Within r²SCAN+rVV10, NO on Ru(0001) with every fcc hollow filled by H (adsorbed as the whole molecule, 0.99 per square nanometre) (remark: a bond of the surface opens) is found to have a shortest adsorbate–surface N–Ru distance of 2.04 Å and a largest Δr(N–O) upon adsorption of 0.057 Å.
Within r²SCAN+rVV10, the reaction MoO2(acac)2 → C10H13MoO6* + H* (by C-H scission; MoO2(acac)2 = bis(acetylacetonato)dioxomolybdenum) at a full inhibitor layer of acetic acid (bound by AcOH → C2H3O* + O* + ½ H2; 3.9 per nm²) on clean Mo(110) (slab cell with a surface area of 1.54 nm²) (remark: not checked against measurements) is found to have an energy of the transition state with respect to the separated reactants of 0.38 eV, an activation energy E<sub>a</sub> referenced to the adsorbed state of 3.60 eV, a transition-state destabilization by the inhibitor (positive if raised), inhibited minus uninhibited surface at their respective best sites of 6.92 eV and a ΔE<sub>rxn</sub> (separated reactants → adsorbed products) of 0.06 eV.